At the r2SCAN+U, with Eu²⁺ and U = 5 eV level, orthorhombic Eu4Cl7F [Pmn21] shows a position of the lowest empty 4f level by r2SCAN+U of 12.2 eV and a position of the highest filled 4f level by r2SCAN+U of 1.8 eV. At the r2SCAN+U, with Eu²⁺ and U = 5 eV level, Ba2EuO3 [R-3m] shows a position of the lowest empty 4f level by r2SCAN+U of 12.6 eV and a position of the highest filled 4f level by r2SCAN+U of 2.2 eV. According to r2SCAN+U, with Eu²⁺ and U = 5 eV, orthorhombic Eu2RuGe [Amm2] has a position of the lowest empty 4f level by r2SCAN+U of 8.8 eV and a position of the highest filled 4f level by r2SCAN+U of -1.5 eV. At the r2SCAN+U, with Eu²⁺ and U = 5 eV level, tetragonal EuSO4 [I41/a] shows a position of the lowest empty 4f level by r2SCAN+U of 13.2 eV and a position of the highest filled 4f level by r2SCAN+U of 2.4 eV. According to r2SCAN+U, with Eu²⁺ and U = 5 eV, orthorhombic SrEu(CO3)2 [Pmm2] has a position of the lowest empty 4f level by r2SCAN+U of 12.4 eV and a position of the highest filled 4f level by r2SCAN+U of 1.5 eV. At the r2SCAN+U, with Eu²⁺ and U = 5 eV level, monoclinic Eu3HSCl5 [Cm] shows a position of the lowest empty 4f level by r2SCAN+U of 11.2 eV and a position of the highest filled 4f level by r2SCAN+U of 0.9 eV. At the r2SCAN+U, with Eu²⁺ and U = 5 eV level, Eu2GeS4 [P21] shows a position of the lowest empty 4f level by r2SCAN+U of 10.7 eV and a position of the highest filled 4f level by r2SCAN+U of 0.5 eV. According to r2SCAN+U, with Eu²⁺ and U = 5 eV, trigonal Eu3Mg2P2Br4 [P-3m1] has a position of the lowest empty 4f level by r2SCAN+U of 9.8 eV and a position of the highest filled 4f level by r2SCAN+U of -0.5 eV. According to r2SCAN+U, with Eu²⁺ and U = 5 eV, rhombohedral Eu2HCl4 [R-3m] has a position of the lowest empty 4f level by r2SCAN+U of 11.9 eV and a position of the highest filled 4f level by r2SCAN+U of 1.6 eV. According to r2SCAN+U, with Eu²⁺ and U = 5 eV, trigonal SrEu2Cl6 [P-3] has a position of the lowest empty 4f level by r2SCAN+U of 12.2 eV and a position of the highest filled 4f level by r2SCAN+U of 1.7 eV. At the r2SCAN+U, with Eu²⁺ and U = 5 eV level, orthorhombic PbEu3Se4 [Pmmm] shows a position of the lowest empty 4f level by r2SCAN+U of 10.1 eV and a position of the highest filled 4f level by r2SCAN+U of -0.2 eV. At the r2SCAN+U, with Eu²⁺ and U = 5 eV level, fluorite-type EuCl2 shows a position of the lowest empty 4f level by r2SCAN+U of 12.0 eV and a position of the highest filled 4f level by r2SCAN+U of 1.7 eV. According to r2SCAN+U, with Eu²⁺ and U = 5 eV, orthorhombic EuMgF4 [Cmcm] has a position of the lowest empty 4f level by r2SCAN+U of 14.8 eV and a position of the highest filled 4f level by r2SCAN+U of 4.0 eV. At the r2SCAN+U, with Eu²⁺ and U = 5 eV level, CsEuCl3 [Pm-3m] shows a position of the lowest empty 4f level by r2SCAN+U of 12.6 eV and a position of the highest filled 4f level by r2SCAN+U of 2.4 eV. According to r2SCAN+U, with Eu²⁺ and U = 5 eV, trigonal EuB2O3F2 [P-3] has a position of the lowest empty 4f level by r2SCAN+U of 14.0 eV and a position of the highest filled 4f level by r2SCAN+U of 3.2 eV. According to r2SCAN+U, with Eu²⁺ and U = 5 eV, monoclinic K3Eu2TaO6 [C2/m] has a position of the lowest empty 4f level by r2SCAN+U of 12.8 eV and a position of the highest filled 4f level by r2SCAN+U of 2.3 eV. At the r2SCAN+U, with Eu²⁺ and U = 5 eV level, orthorhombic Eu2HfO4 [Cmce] shows a position of the lowest empty 4f level by r2SCAN+U of 12.8 eV and a position of the highest filled 4f level by r2SCAN+U of 2.2 eV. According to r2SCAN+U, with Eu²⁺ and U = 5 eV, Eu2IBrF2 [P4/nmm] has a position of the lowest empty 4f level by r2SCAN+U of 11.5 eV and a position of the highest filled 4f level by r2SCAN+U of 0.9 eV. According to r2SCAN+U, with Eu²⁺ and U = 5 eV, orthorhombic Eu2BrClF2 [Pmma] has a position of the lowest empty 4f level by r2SCAN+U of 12.8 eV and a position of the highest filled 4f level by r2SCAN+U of 2.1 eV. At the r2SCAN+U, with Eu²⁺ and U = 5 eV level, tetragonal SrEuSe2 [I41/amd] shows a position of the lowest empty 4f level by r2SCAN+U of 9.9 eV and a position of the highest filled 4f level by r2SCAN+U of -0.4 eV. According to r2SCAN+U, with Eu²⁺ and U = 5 eV, EuH2S2 [R-3m] has a position of the lowest empty 4f level by r2SCAN+U of 9.8 eV and a position of the highest filled 4f level by r2SCAN+U of -0.5 eV. According to r2SCAN+U, with Eu²⁺ and U = 5 eV, monoclinic Eu3SnI8 [Pm] has a position of the lowest empty 4f level by r2SCAN+U of 9.9 eV and a position of the highest filled 4f level by r2SCAN+U of -0.4 eV. According to r2SCAN+U, with Eu²⁺ and U = 5 eV, hexagonal CaEu2F6 [P-62m] has a position of the lowest empty 4f level by r2SCAN+U of 15.2 eV and a position of the highest filled 4f level by r2SCAN+U of 4.3 eV. According to r2SCAN+U, with Eu²⁺ and U = 5 eV, rhombohedral CaEu2(PO4)2 [R-3m] has a position of the lowest empty 4f level by r2SCAN+U of 13.0 eV and a position of the highest filled 4f level by r2SCAN+U of 2.3 eV. According to r2SCAN+U, with Eu²⁺ and U = 5 eV, EuTe [P63/mmc] has a position of the lowest empty 4f level by r2SCAN+U of 9.3 eV and a position of the highest filled 4f level by r2SCAN+U of -1.1 eV. According to r2SCAN+U, with Eu²⁺ and U = 5 eV, monoclinic Eu2H2(BH4)Cl [Cm] has a position of the lowest empty 4f level by r2SCAN+U of 11.7 eV and a position of the highest filled 4f level by r2SCAN+U of 1.3 eV. According to r2SCAN+U, with Eu²⁺ and U = 5 eV, rhombohedral Eu3Bi2Te2S4 [R-3m] has a position of the lowest empty 4f level by r2SCAN+U of 9.7 eV and a position of the highest filled 4f level by r2SCAN+U of -0.6 eV. At the r2SCAN+U, with Eu²⁺ and U = 5 eV level, hexagonal CaEu2H6 [P-6] shows a position of the lowest empty 4f level by r2SCAN+U of 11.3 eV and a position of the highest filled 4f level by r2SCAN+U of 1.3 eV. According to r2SCAN+U, with Eu²⁺ and U = 5 eV, tetragonal CaEuOTe [P4/nmm] has a position of the lowest empty 4f level by r2SCAN+U of 9.7 eV and a position of the highest filled 4f level by r2SCAN+U of -0.6 eV. According to r2SCAN+U, with Eu²⁺ and U = 5 eV, EuNi4Au [F-43m] has a position of the lowest empty 4f level by r2SCAN+U of 9.0 eV and a position of the highest filled 4f level by r2SCAN+U of -0.4 eV. At the r2SCAN+U, with Eu²⁺ and U = 5 eV level, tetragonal CaEuBe2O4 [I-4] shows a position of the lowest empty 4f level by r2SCAN+U of 12.1 eV and a position of the highest filled 4f level by r2SCAN+U of 1.6 eV. According to r2SCAN+U, with Eu²⁺ and U = 5 eV, EuInBS4 [Ama2] has a position of the lowest empty 4f level by r2SCAN+U of 10.8 eV and a position of the highest filled 4f level by r2SCAN+U of 0.5 eV.